{"compound": "Mn_2 on ML 1T-PtSe₂", "system": "energetically preferred flat adsorption geometry", "method": "r2SCAN+rVV10", "remark": "the flat form isn't level", "smallest Mn-Mn separation within the cluster [Å]": 2.98, "min. distance to a surface selenium atom [Å]": 2.44, "Σq_Bader over the cluster atoms [e]": 1.99, "Hirshfeld-partitioned net spin moment on the supported cluster [μB]": 0.6, "E_adh (vs. isolated cluster at its as-adsorbed geometry, positive if bound) [eV]": 3.99}
{"compound": "Mn_3 on fully CH₃-terminated Si(111) (one CH₃ on each top Si atom)", "system": "energetically preferred 3D or upright adsorption geometry", "method": "r2SCAN+rVV10", "remark": "the heaped form may be barely stable, or a saddle", "smallest Mn-Mn separation within the cluster [Å]": 2.78, "min. distance to a surface hydrogen atom [Å]": 3.06, "Σq_Bader over the cluster atoms [e]": 0.08, "Hirshfeld-partitioned net spin moment on the supported cluster [μB]": 14.8, "E_adh (vs. isolated cluster at its as-adsorbed geometry, positive if bound) [eV]": 0.29}